DFT results

Calculations on an O atom (bonded to 3 In and 1 Zn; 3.77 Å from the defect) at an O vacancy holding one H (charge -1; as H on metal; the missing O was bonded to 2 In and 2 Zn; nearest metals In at 2.0 Å, Zn at 2.0 Å, In at 2.5 Å, Zn at 2.8 Å and Ga at 3.6 Å) in amorphous InGaZnO4 with HSE06 on r²SCAN geometries (remark: such values missed their lab check; a learned potential made the glass; it may ionize in a larger cell; metals trap two of the electrons, and in HSE06 such forms are almost never as stable as charge +1; the sign means little, as η is near 1) yield a ¹⁷O NMR quadrupolar coupling parameter C_Q of -2.57 MHz.